Calculated properties

[r2SCAN] inverse spinel CuGa2O4 (Imma), at 600 K: κ_lat = 10 W m-1 K-1, isotope-pure lattice thermal conductivity (LTC) = 10 W m-1 K-1, phonon thermal conductivity κph in grains of size 100 nm = 6.4 W m-1 K-1, lattice thermal diffusivity = 2.7 mm²/s, volumetric heat capacity at constant volume = 3.76 MJ/(m³ K), anharmonic phonon linewidth as a percentage of phonon frequency (weighted by heat capacity) = 3.0